Formula & Symmetry & Functional & Theoretical smallest direct gap [eV] \\
\hline
PSF$_3$ & P2$_1$/c, monoclinic & r2SCAN+D3 & 5.43 \\